Q: What does DFT-LDA give for hexagonal Ti10Ge3Si3 (space group P-62m)?
A: The electronic density of states near the Fermi level (within about 0.4 eV) is 0.762 states/eV per atom.

Task: estimate the DFT (PBEsol) result for monoclinic NiWO4(010) (space group P2/c) (11.2 Å slab) (remark: not the ground state).
Answer: maximum site-projected spin moment 1.538 μ_B